Na2Ra2UO2S4 in #2; r2SCAN meta-GGA; field gradient Vzz (U): 21.6 ×10²¹ V/m²; field gradient's asymmetry (U): 0.08; field gradient Vzz (O): 1.15 ×10²¹ V/m²; field gradient's asymmetry (O): 0.51; quadrupole coupling size (O): 0.711 MHz; highest NQR line (O): 0.204 MHz
Y2Cu7Zn3 in #10; r2SCAN meta-GGA; field gradient Vzz (Y): 5.12 ×10²¹ V/m²; field gradient's asymmetry (Y): 0.19